Q: What does r2SCAN+rVV10 give for a full inhibitor layer of p-toluidine (bound by toluidine → C7H8N* + ½ H2) on bare W(110) (1.48 nm² cell, 2.0 molecules per nm²)?
A: The average C-W bond length to the surface is 2.44 Å, the average N-W bond length to the surface is 2.24 Å, the mean Bader charge of the largest adsorbed fragment of a molecule is -1.69 e and the Δμ_z of the cell relative to the uninhibited surface, with z along the outward normal and positive meaning positive end outward is 1.98 e Å.